Th2O(PO4)2 (dithorium oxide phosphate) (space group #12), temperature: 1200 by PET-MAD corrected by r2SCAN, by classical dynamics at 300 K -> linear expansion coefficient α at 300 K from MD with a DFT-corrected force field -2.2 10⁻⁶/K